[HISS] N on Si's site with added H near the interface of nitrided SiO2 on 4H-SiC(11-20), 2.3 Å into the 4H-SiC from interface 1 (remark: one site in one model; a metastable level in HSE06; the same calculation in HSE06 missed its lab check): ε(-1/-2) − E_VBM, 4H-SiC = 3.23 eV